Formula; Case; Method; Remark; XPS chemical shift of Ni 2p3/2 from the substrate component [eV]
clean NiSi(010) (Pnma setting, b the shortest axis); "surface Ni atom (bonded to 4 Si, and to As of the adsorbate; 0.1 Å above the adsorbate-free surface's top heavy atom) beside reacted AsH3 (split into AsH (on Ni and Si) and 2 × H (on Si)), surface coverage 0.89 nm⁻²"; PBEsol ΔSCF on r²SCAN+rVV10 geometries; "its lab check passed, but had no case like this; the thin slab distorts; the surface is metastable, as it has a lower form; other products may be lower"; -0.63